- gas-phase dissociation Si(NMe2)3(OEt)⁺ → Si(NMe2)2(OEt)⁺ + NMe2: ωB97M-V//ωB97X-D3(BJ) (remark: not checked against measurements) ΔE of dissociation at 0 K 2.23 eV
- gas-phase reaction InCl3(NH3)⁻ → InCl3⁻ + NH3: ωB97M-V//ωB97X-D3(BJ) (remark: not checked against measurements) ΔE of dissociation at 0 K 0.30 eV
- the gas-phase dissociation c-C4H3F5⁻ (much stretched) → C4H3F4 (SMILES F[C]1CC(F)C1(F)F) + F⁻, parent molecule: 1,1,2,2,3-pentafluorocyclobutane: ωB97M-V//ωB97X-D3(BJ) (remark: not checked against measurements; the ion is at best metastable) ΔE of dissociation at 0 K 1.36 eV
- gas-phase dissociation Si(NMe2)(OMe)⁺ → Si(NMe2)⁺ + OCH3: ωB97M-V//ωB97X-D3(BJ) (remark: not checked against measurements) ΔE of dissociation at 0 K 2.72 eV
- gas-phase dissociation SiCl2(OMe)⁻ → SiCl(OMe)⁻ + Cl: ωB97M-V//ωB97X-D3(BJ) (remark: not checked against measurements) ΔE of dissociation at 0 K 4.92 eV
- gas-phase dissociation MoOCl(NMe2)⁻ → MoOCl⁻ + NMe2: ωB97M-V//ωB97X-D3(BJ) (remark: not checked against measurements; a ground state's spin is unsure) ΔE of dissociation at 0 K 3.23 eV
- gas-phase dissociation SnMe3(Me-amd)⁺ → SnMe3⁺ + Me-amd, Me-amd: N,N'-dimethylacetamidinato: ωB97M-V//ωB97X-D3(BJ) (remark: not checked against measurements) ΔE of dissociation at 0 K 2.34 eV
- the gas-phase dissociation LaMeCl2⁻ → LaCl2 + CH3⁻: ωB97M-V//ωB97X-D3(BJ) (remark: not checked against measurements) ΔE of dissociation at 0 K 3.89 eV
- the gas-phase dissociation CrI⁻ → Cr⁻ + I: ωB97M-V//ωB97X-D3(BJ) (remark: not checked against measurements; includes a large, rough spin-orbit shift; a ground state's spin is unsure) ΔE of dissociation at 0 K 3.36 eV
- loss of F⁻ from gaseous WH2F⁻ to give WH2: ωB97M-V//ωB97X-D3(BJ) (remark: not checked against measurements) ΔE of dissociation at 0 K 3.54 eV
- fragmentation of gaseous Rh(O)H⁺ to RhO⁺ and a neutral H atom: ωB97M-V//ωB97X-D3(BJ) (remark: not checked against measurements) ΔE of dissociation at 0 K 1.94 eV
- loss of Cl⁻ from gaseous Mo(CF3)Cl5⁻ to give Mo(CF3)Cl4: ωB97M-V//ωB97X-D3(BJ) (remark: not checked against measurements; far from the other functionals) ΔE of dissociation at 0 K 2.47 eV
- the gas-phase dissociation La(SMe)3⁺ → La(SMe)2 + SMe⁺: ωB97M-V//ωB97X-D3(BJ) (remark: not checked against measurements) ΔE of dissociation at 0 K 5.37 eV
- gas-phase unimolecular decomposition of the CrOF2 cation to CrOF + F⁺: ωB97M-V//ωB97X-D3(BJ) (remark: not checked against measurements) ΔE of dissociation at 0 K 10.95 eV
- Zn⁺ formation from Zn(NH2)⁺ via NH2 loss in the gas phase: ωB97M-V//ωB97X-D3(BJ) (remark: not checked against measurements) ΔE of dissociation at 0 K 2.47 eV
- dissociation of rearranged MnOBr2⁺ into MnOBr and Br⁺ in the gas phase: ωB97M-V//ωB97X-D3(BJ) (remark: not checked against measurements; spin-contaminated) ΔE of dissociation at 0 K 4.04 eV
- gas-phase dissociation MoCp2H⁻ → MoCp2⁻ + H: ωB97M-V//ωB97X-D3(BJ) (remark: not checked against measurements) ΔE of dissociation at 0 K 2.75 eV
- the gas-phase dissociation Ni(N2)⁻ (in loosely held pieces) → Ni⁻ + N2: ωB97M-V//ωB97X-D3(BJ) (remark: not checked against measurements; unsure, as CCSD(T) disagrees; the double hybrid and the other functionals disagree) ΔE of dissociation at 0 K 0.03 eV
- the gas-phase dissociation MgH(NEtMe)⁺ → MgH + NEtMe⁺ (rearranged): ωB97M-V//ωB97X-D3(BJ) (remark: not checked against measurements) ΔE of dissociation at 0 K 1.04 eV
- the gas-phase dissociation BCl2(StBu)⁺ → BCl2 + StBu⁺ (rearranged): ωB97M-V//ωB97X-D3(BJ) (remark: not checked against measurements) ΔE of dissociation at 0 K 1.66 eV
- H atom loss from gas-phase HfHF3⁻ to give HfF3⁻: ωB97M-V//ωB97X-D3(BJ) (remark: not checked against measurements) ΔE of dissociation at 0 K 2.41 eV
- the gas-phase dissociation AlMe2(OtBu)⁺ → AlMe(OtBu)⁺ + CH3: ωB97M-V//ωB97X-D3(BJ) (remark: not checked against measurements) ΔE of dissociation at 0 K 0.79 eV
- gas-phase unimolecular decomposition of the InCl3(OH2) cation to InCl2(OH2) + Cl⁺: ωB97M-V//ωB97X-D3(BJ) (remark: not checked against measurements) ΔE of dissociation at 0 K 6.52 eV
- gas-phase dissociation RhCp(CO)(py)⁺ → Rh(CO)(py) + Cp⁺, py: pyridine: ωB97M-V//ωB97X-D3(BJ) (remark: not checked against measurements) ΔE of dissociation at 0 K 5.36 eV
- bond cleavage in isolated RhS⁻ to give Rh + S⁻: ωB97M-V//ωB97X-D3(BJ) (remark: not checked against measurements; a ground state's spin is unsure; an atom's spin-orbit lowering may be too small) ΔE of dissociation at 0 K 3.05 eV
- fragmentation of gaseous RhOBr2⁺ to RhOBr⁺ and a neutral Br atom: ωB97M-V//ωB97X-D3(BJ) (remark: not checked against measurements; a ground state's spin is unsure) ΔE of dissociation at 0 K 1.80 eV
- gas-phase dissociation MoCl5(SMe)⁻ → MoCl4(SMe)⁻ + Cl: ωB97M-V//ωB97X-D3(BJ) (remark: not checked against measurements; far from the other functionals) ΔE of dissociation at 0 K 1.62 eV
- RhBr(CO)2 + CO⁺ product channel in the gas-phase dissociation of RhBr(CO)3⁺: ωB97M-V//ωB97X-D3(BJ) (remark: not checked against measurements) ΔE of dissociation at 0 K 6.69 eV
- gas-phase unimolecular decomposition of the C2F5CH2OH cation to CF3CF2CHOH + H⁺, parent molecule: 2,2,3,3,3-pentafluoro-1-propanol: ωB97M-V//ωB97X-D3(BJ) (remark: not checked against measurements) ΔE of dissociation at 0 K 6.62 eV
- gas-phase unimolecular decomposition of the MoF3Cl3 cation to MoF2Cl3 + F⁺: ωB97M-V//ωB97X-D3(BJ) (remark: not checked against measurements) ΔE of dissociation at 0 K 9.56 eV
- O atom loss from gas-phase GaOBr⁻ to give GaBr⁻: ωB97M-V//ωB97X-D3(BJ) (remark: not checked against measurements) ΔE of dissociation at 0 K 4.53 eV
- CF3SO2 + OH⁺ product channel in the gas-phase dissociation of CF3SO3H⁺, parent molecule: trifluoromethanesulfonic acid: ωB97M-V//ωB97X-D3(BJ) (remark: not checked against measurements) ΔE of dissociation at 0 K 5.26 eV